Rh3GeBi2 in Cmc21, (100) surface, 11.6 Å film; DFT-PBEsol; D(E) averaged from about 0.2 eV below to about 0.2 eV above E_F 0.700 states/eV per atom
Ta2MnSe4 in P-1; HISS; max. atomic spin moment m_s 4.448 μ_B
Cs2LiPO4 in Cmc21, neutral H interstitial, 32-atom cell; DFT-PBEsol (remark: doubtful: the cell's symmetry or starting geometry may have kept it from a lower structure); calculated widest DOS gap near the Fermi level E_F 4.265 eV; calculated energy gap between occupied and unoccupied states 0.000 eV
CaAlGaB2O7 in R3c; MACE-MPA-0 (machine-learned potential); E_f -2.78 eV atom⁻¹